Computed values

Crystal & Space group & Functional & n(F 2p) per atom summed over filled states & DOS-weighted average of E − E_VBM over occupied F 2p states [eV] \\
\hline
tetragonal CsBa₂Ti₂F₁₁ & I4̄m2 & r2SCAN+U & 5.7 & -5.70 \\